Simulation summary

compound	space group	system	method	remark	result
WC	P6̄m2	unsupported Ø 0.43 nm nanowire with [0001] axial orientation, made, wire stoichiometry W₂C₂, 4 atoms in the 1D unit cell, temperature 300 K, axial current flow	RPBE on rescaled r2SCAN geometries	not checked against measurements; partly reconstructed from the ideal cut; a lower magnetic state may have been missed; another spin state competes	ballistic conductance (Fermi level shifted by -0.2 eV) 3.33 G₀; ballistic conductance (Fermi level shifted by -0.1 eV) 3.04 G₀; ballistic conductance (Fermi level shifted by +0.1 eV) 3.42 G₀; ballistic conductance (Fermi level shifted by +0.2 eV) 3.58 G₀
HfAl₃	I4/mmm	unsupported Ø 0.81 nm nanowire with [100] axial orientation, made, D0₂₂ structure, 12 atoms per repeat, Al₉Hf₃, 300 K, current along the wire axis	r2SCAN	not checked against measurements; magnetic here, unlike the bulk, perhaps spuriously; functionals differ widely on its moments; another spin state competes	ballistic conductance (Fermi level shifted by -0.2 eV) 3.82 G₀; ballistic conductance (Fermi level shifted by -0.1 eV) 4.34 G₀; ballistic conductance (Fermi level shifted by +0.1 eV) 3.30 G₀; ballistic conductance (Fermi level shifted by +0.2 eV) 3.18 G₀
TiSi2	Cmcm	free-standing 1.47 nm diameter [100] nanowire, 42 atoms per repeat, as Ti14Si28, 300 K, current along the wire	PBEsol on rescaled r2SCAN geometries	not checked against measurements; functionals differ widely on its moments; its moments gain little, and may vanish with more k-points	ballistic conductance (Fermi level shifted by -0.2 eV) 7.01 G₀; ballistic conductance (Fermi level shifted by -0.1 eV) 6.98 G₀; ballistic conductance (Fermi level shifted by +0.1 eV) 5.73 G₀; ballistic conductance (Fermi level shifted by +0.2 eV) 5.59 G₀
HfSi2	Cmcm	free-standing 0.58 nm diameter [100] nanowire, 6 atoms per repeat, as Hf2Si4, 300 K, current along the wire	RPBE on rescaled r2SCAN geometries	not checked against measurements	ballistic conductance (Fermi level shifted by -0.2 eV) 4.09 G₀; ballistic conductance (Fermi level shifted by -0.1 eV) 3.53 G₀; ballistic conductance (Fermi level shifted by +0.1 eV) 3.03 G₀; ballistic conductance (Fermi level shifted by +0.2 eV) 2.39 G₀
ZrN	Fm-3m	free-standing 1.03 nm diameter [100] nanowire, 32 atoms per repeat, as Zr16N16, 300 K, current along the wire	PBEsol + non-self-consistent spin-orbit coupling on rescaled r2SCAN geometries	not checked against measurements	ballistic conductance (Fermi level shifted by -0.2 eV) 8.53 G₀; ballistic conductance (Fermi level shifted by -0.1 eV) 9.66 G₀; ballistic conductance (Fermi level shifted by +0.1 eV) 10.3 G₀; ballistic conductance (Fermi level shifted by +0.2 eV) 11.1 G₀
ZrSi₂	Cmcm	unsupported Ø 0.93 nm nanowire with [001] axial orientation, made, wire stoichiometry Zr₅Si₁₀, 15 atoms in the 1D unit cell, temperature 300 K, axial current flow	PBEsol on rescaled r2SCAN geometries	not checked against measurements; partly reconstructed from the ideal cut; very sensitive to the Fermi level	ballistic conductance 2.21 G₀; ballistic conductance per cross-sectional area 0.254 ×10¹⁵ S/m²; ratio to the bulk's ballistic conductance per area 0.674; ratio to the bulk's conductivity (at the same constant relaxation time) 0.439; share of the ballistic conductance in the majority spin channel 51 %
AlNb₃	Pm3̄n	unsupported Ø 1.02 nm nanowire with [100] axial orientation, made, wire stoichiometry Al₆Nb₁₈, 24 atoms in the 1D unit cell, temperature 300 K, axial current flow	PBEsol on rescaled r2SCAN geometries	not checked against measurements	ballistic conductance (Fermi level shifted by -0.2 eV) 3.29 G₀; ballistic conductance (Fermi level shifted by -0.1 eV) 3.49 G₀; ballistic conductance (Fermi level shifted by +0.1 eV) 4.14 G₀; ballistic conductance (Fermi level shifted by +0.2 eV) 3.27 G₀
TaSi2	P6222	free-standing 0.65 nm diameter [0001] nanowire, 15 atoms per repeat, as Ta5Si10, 300 K, current along the wire	r2SCAN	not checked against measurements; partly reconstructed from the ideal cut	ballistic conductance (Fermi level shifted by -0.2 eV) 1.16 G₀; ballistic conductance (Fermi level shifted by -0.1 eV) 1.93 G₀; ballistic conductance (Fermi level shifted by +0.1 eV) 2.02 G₀; ballistic conductance (Fermi level shifted by +0.2 eV) 2.55 G₀
PtAl	P213	free-standing 2.1 nm diameter [100] nanowire, 116 atoms per repeat, as Al58Pt58, 300 K, current along the wire	PBEsol on rescaled r2SCAN geometries	not checked against measurements; the k-mesh may miscount a channel	ballistic conductance 8.25 G₀; ballistic conductance per cross-sectional area 0.186 ×10¹⁵ S/m²; ratio to the bulk's ballistic conductance per area 0.891; ratio to the bulk's conductivity (at the same constant relaxation time) 0.312
MoSi₂	I4/mmm	unsupported Ø 2.04 nm nanowire with [100] axial orientation, made, wire stoichiometry Mo₂₆Si₅₂, 78 atoms in the 1D unit cell, temperature 300 K, axial current flow	RPBE on rescaled r2SCAN geometries	not checked against measurements; functionals differ widely on its moments; its moments gain little, and may vanish with more k-points	ballistic conductance 13.4 G₀; ballistic conductance per cross-sectional area 0.314 ×10¹⁵ S/m²; ratio to the bulk's ballistic conductance per area 2.82; ratio to the bulk's conductivity (at the same constant relaxation time) 1.27; share of the ballistic conductance in the majority spin channel 47 %
Al₃Pd₂	P3̄m1	unsupported Ø 1.25 nm nanowire with [0001] axial orientation, made, wire stoichiometry Al₂₄Pd₁₆, 40 atoms in the 1D unit cell, temperature 300 K, axial current flow	RPBE on rescaled r2SCAN geometries	not checked against measurements	ballistic conductance 7.87 G₀; ballistic conductance per cross-sectional area 0.481 ×10¹⁵ S/m²; ratio to the bulk's ballistic conductance per area 1.06; ratio to the bulk's conductivity (at the same constant relaxation time) 0.745
OsAl	Pm-3m	free-standing 0.57 nm diameter [110] nanowire, 8 atoms per repeat, as Al4Os4, 300 K, current along the wire	PBEsol + non-self-consistent spin-orbit coupling on rescaled r2SCAN geometries	not checked against measurements; partly reconstructed from the ideal cut; very sensitive to the Fermi level	ballistic conductance (Fermi level shifted by -0.2 eV) 2.85 G₀; ballistic conductance (Fermi level shifted by -0.1 eV) 1.78 G₀; ballistic conductance (Fermi level shifted by +0.1 eV) 1.86 G₀; ballistic conductance (Fermi level shifted by +0.2 eV) 2.14 G₀